First-principles data

According to PBEsol, a (11-20) slab of In5P2AsSb2 [R3m] (6.5 Å slab) has an electron affinity χ of 4.56 eV.
At the PBE+D3(BJ) level, a 2D form of Sb2Te3 [Pnma] (1-layer) shows an electron affinity χ of 4.02 eV.